Simulation summary

- Zr3TiP2Se4 (Pm, #6): r2SCAN meta-GGA (remark: doubtful: it includes the strain energy of another functional's geometry) energy of mixing from Ti2PSe2 and Zr2PSe2 in the R-3m structure 14.56 meV/atom